Calculated properties

compound; space group; method; result; measured
YSiBO₅; P3₁21; r²SCAN; "Y 4d orbital occupancy per atom 1.0; mean energy of the filled yttrium 4d states measured from the valence band edge -3.55 eV; Si 3p orbital occupancy per atom 0.9; mean energy of the filled silicon 3p states measured from the valence band edge -4.92 eV; B 2p orbital occupancy per atom 1.1; mean energy of the filled boron 2p states measured from the valence band edge -6.44 eV"; -
In₂Ga₁₇; R-3m; r²SCAN; D(E_F) 0.38 per eV per atom; -
Heusler LaAg₂In; -; r²SCAN; "plasma energy ħω_p 4.23 eV; r.m.s. Fermi speed 6.59 ×10⁵ m/s; resistivity–mean free path product (ρλ) 18.9 ×10⁻¹⁶ Ω m²"; -
Ta₂FeRu₅B₂; P4/mbm; r²SCAN; "normalized volume derivative of the magnetic moment, (V/M)(dM/dV) 0.65; bulk modulus −V(∂P/∂V) 290 GPa"; -
Ca₂Pt₄InSi₃; P-4m2; r²SCAN; "principal component of the electric field gradient at the calcium site 1.62 ×10²¹ V/m²; electric field gradient asymmetry η at the calcium nucleus 0.17; modulus of the calcium nuclear quadrupole coupling e²Qq/h 1.60 MHz; highest nuclear quadrupole resonance frequency of calcium 0.341 MHz; principal component of the electric field gradient at the indium site -7.23 ×10²¹ V/m²; electric field gradient asymmetry η at the indium nucleus 0.00"; -
arsenious sulfide; C2/m; r²SCAN+rVV10; "elastic constant C44 37.5 GPa; elastic constant C55 16.2 GPa; elastic constant C66 13.7 GPa; elastic constant C15 1.6 GPa; elastic constant C25 2.1 GPa; elastic constant C35 -6.5 GPa"; -
MoP2O7; P21/c; r²SCAN+U; magnetization M 0.0 μ_B/atom; -
LaPt₃P; P4mm; r²SCAN; "P 3p orbital occupancy per atom 3.5; occupied P 3p band center relative to the Fermi level -5.59 eV"; -
CrU₂Se₆; P2₁/c; r²SCAN; calculated band gap including spin-orbit coupling 0.00 eV; -
zirconium(IV) oxide; Pnma; r²SCAN; "rigidity modulus 74.7 GPa; elastic modulus 194 GPa; Poisson's ratio (μ) 0.30; crystal density 5.77 g cm⁻³; bulk modulus −V(∂P/∂V) 159 GPa; universal anisotropy factor A_U 0.99"; "bulk modulus 332 GPa (cotunnite); ZrO2 (monoclinic, P21/c): shear modulus 96 GPa (polycrystal, 298 K), density 5.65 g/cm³; ZrO2 (phase not stated): Young's modulus 207 GPa (ceramic), Poisson's ratio 0.3 (ceramic)"
Li2CuRhF8; Cmmm; HSE; calculated electronic band gap 1.9 eV; -
MgSn(PO₄)₂; C2/m; r²SCAN + SOC; r2SCAN+SOC band gap 3.79 eV; -
Zr₆C₂N; P-31m; r²SCAN; "interband ε_2 at 0.5 eV 26; interband ε_2 at 0.75 eV 24; interband ε_2 at 1 eV 25; interband ε_2 at 1.25 eV 17; interband ε_2 at 1.5 eV 15; interband ε_2 at 2 eV 13"; -
Ba2Ag6As5; I4/mmm; r²SCAN; volume 23 Å³/atom; -
Ni₅Ru; Pmmn; r²SCAN; "Ni–Ni nearest-neighbor distance 2.47 angstrom; minimum nickel–ruthenium bond distance d_min 2.51 angstrom"; -
Al₂AmSi₂O₈; P-3c1; HSE; calculated electronic band gap 1.9 eV; -
Sr₃MgMn₂O₇; Pmm2; r²SCAN+U; magnetization M 0.4 μ_B/atom; -
LaCo₅P₃; Cmcm; r²SCAN; "elastic constant C44 54.6 GPa; elastic constant C55 103 GPa; elastic constant C66 105 GPa"; -
Sr₃PtIn; C2/m; r²SCAN; calculated electronic band gap 0.0 eV; -
Sr₃Ca₄Ag₄; Immm; r²SCAN; "principal component of the electric field gradient at the calcium site 0.53 ×10²¹ V/m²; electric field gradient asymmetry η at the calcium nucleus 0.57; modulus of the calcium nuclear quadrupole coupling e²Qq/h 0.526 MHz; highest nuclear quadrupole resonance frequency of calcium 0.109 MHz"; -
Fr₂Na₃Br₅; C2/m; r²SCAN+rVV10; "Br 4p orbital occupancy per atom 5.8; mean energy of the filled bromine 4p states measured from the valence band edge -0.79 eV"; -
La₂MgPt₂Zn₃; Cm; r²SCAN; formation energy from the elements -0.8 eV atom⁻¹; -
W₂NiIr; Pmm2; r²SCAN; "average Bader volume per W atom 13.9 Å^3; average Bader volume per Ni atom 11.7 Å^3; average Bader volume per Ir atom 16.9 Å^3"; -
Pd₃Sn₂Te₂; P2₁/c; r²SCAN; total DOS at the Fermi energy calculated with SOC 0.36 per eV per atom; -